Simulation summary

AM05 run on AlNi2W (Fm-3m, No. 225) finished: density of states within about 0.2 eV of the Fermi level = 0.651 states/eV per atom
DFT (LDA) run on Ta3NbS7Se (P3m1), +3% biaxial strain in the (0001) plane, other dimensions held finished: theoretical band gap = 0.00 eV